Computed values

| crystal | system | theory | remark | result |
|---|---|---|---|---|
| Si$_{14.8}$La$_{8.3}$Nb$_{6.5}$Bi$_{4.8}$O$_{65.6}$ glass | - | r2SCAN+rVV10 | a learned potential made the glass | harmonic lattice specific heat C$_V$ at 500 K 0.502 kJ/(kg K); harmonic lattice specific heat C$_V$ at 600 K 0.524 kJ/(kg K) |
| SiCN:H glass (30 at.% Si, 17 at.% C, 5 at.% N and 48 at.% H, density 2.214 g/cm³) | - | r2SCAN+rVV10 | a learned potential made the glass; this method failed its lab check; its conductivities tend to be low | Allen–Feldman thermal conductivity κ$_{AF}$ at T = 100 K 0.360 W m⁻¹ K⁻¹; Allen–Feldman thermal conductivity κ$_{AF}$ at T = 150 K 0.527 W m⁻¹ K⁻¹; Allen–Feldman thermal conductivity κ$_{AF}$ at T = 200 K 0.655 W m⁻¹ K⁻¹; Allen–Feldman thermal conductivity κ$_{AF}$ at T = 250 K 0.758 W m⁻¹ K⁻¹; Allen–Feldman thermal conductivity κ$_{AF}$ at T = 400 K 0.960 W m⁻¹ K⁻¹; Allen–Feldman thermal conductivity κ$_{AF}$ at T = 500 K 1.04 W m⁻¹ K⁻¹ |
| glassy Ca$_7$Mg$_2$La | - | r2SCAN | a learned potential made the glass | harmonic lattice specific heat C$_V$ at 100 K 0.416 kJ/(kg K); harmonic lattice specific heat C$_V$ at 150 K 0.474 kJ/(kg K); harmonic lattice specific heat C$_V$ at 200 K 0.498 kJ/(kg K); harmonic lattice specific heat C$_V$ at 250 K 0.509 kJ/(kg K); harmonic lattice specific heat C$_V$ at 300 K 0.516 kJ/(kg K); harmonic lattice specific heat C$_V$ at 400 K 0.523 kJ/(kg K) |
| La$_2$Si$_2$O$_7$ glass | aluminum-for-silicon substitution (Al$_{\mathrm{Si}}$), averaged over sites | r2SCAN | the same calculation in HSE06 failed its lab check; a learned potential made the glass | trap level E$_t$ − E$_v$ (0/−1) 0.59 eV |
| amorphous Ti39Y35Zr26 oxide | - | r2SCAN+rVV10 | a learned potential made the glass | mass per unit volume 4.82 g/cc |
| BC:H glass (42 at.% B, 48 at.% C and 10 at.% H, density 1.727 g/cm³) | - | r2SCAN+rVV10 | a learned potential made the glass | harmonic lattice specific heat C$_V$ at 500 K 1.60 kJ/(kg K); harmonic lattice specific heat C$_V$ at 600 K 1.77 kJ/(kg K) |
| amorphous Ta67Ga19Ba14 oxide | - | r2SCAN+rVV10 | a learned potential made the glass; this method failed its lab check; its conductivities tend to be low | Allen–Feldman thermal conductivity κ$_{AF}$ at T = 100 K 0.343 W m⁻¹ K⁻¹; Allen–Feldman thermal conductivity κ$_{AF}$ at T = 150 K 0.451 W m⁻¹ K⁻¹; Allen–Feldman thermal conductivity κ$_{AF}$ at T = 200 K 0.529 W m⁻¹ K⁻¹; Allen–Feldman thermal conductivity κ$_{AF}$ at T = 250 K 0.587 W m⁻¹ K⁻¹; Allen–Feldman thermal conductivity κ$_{AF}$ at T = 400 K 0.687 W m⁻¹ K⁻¹; Allen–Feldman thermal conductivity κ$_{AF}$ at T = 500 K 0.720 W m⁻¹ K⁻¹ |
| glassy Pd$_4$Cu$_3$NiP$_2$ | - | r2SCAN | a learned potential made the glass; not converged | Seebeck coefficient (300 K) 5.5 μV K⁻¹ |
| GeAsTeSe glass (atomic ratio Ge:As:Te:Se = 24:7:29:40) | - | r2SCAN with HSE06's shift | a learned potential made the glass; this method failed a lab check: Tauc gap, between like materials | calculated Tauc optical gap 0.979 eV |
| amorphous Nb43Ta30Ti27 oxide | - | r2SCAN+rVV10 | a learned potential made the glass | harmonic lattice specific heat C$_V$ at 100 K 0.174 kJ/(kg K); harmonic lattice specific heat C$_V$ at 150 K 0.263 kJ/(kg K); harmonic lattice specific heat C$_V$ at 200 K 0.333 kJ/(kg K); harmonic lattice specific heat C$_V$ at 250 K 0.386 kJ/(kg K); harmonic lattice specific heat C$_V$ at 300 K 0.425 kJ/(kg K); harmonic lattice specific heat C$_V$ at 400 K 0.477 kJ/(kg K) |
| Si–Al–O–N glass (22.8 at.% Si, 14 at.% Al, 57 at.% O and 6.3 at.% N) | - | r2SCAN+rVV10 | a learned potential made the glass | electronic dielectric constant 2.57; relative permittivity ε$_r$ (static) 6.04 |
| AsSeS glass (atomic ratio As:Se:S = 13:56:31) | - | r2SCAN+rVV10 | a learned potential made the glass | electronic dielectric constant 6.66; relative permittivity ε$_r$ (static) 8.13 |